Stillinger-Weber (force field) gives a 2D sheet of ordered W0.5Mo0.5TeSe an enthalpy of mixing from the two-dimensional end members WMoSe4 and WMoTe4 of the same structure type of 26.08 meV atom⁻¹.